Simulation summary

ZrTiSi2 (zirconium titanium silicide) in No. 31 by r2SCAN meta-GGA → lattice constant a 3.714 Å, b-axis length 6.754 Å, length of lattice vector c 5.173 Å
Cd2SeTe in No. 156, (11-20) surface, 8.9 Å slab by GLLB-SC → theoretical minimum direct band gap 2.738 eV
InGaAlP3 in Cm, (010) surface, 5.9 Å film by DFT-LDA → theoretical minimum direct band gap 0.782 eV
AuZnGa, (10-10) film, about 12 Å thick (on the ordered crystal's own axes), with Hg for the outermost Au by r2SCAN meta-GGA → workfunction 4.48 eV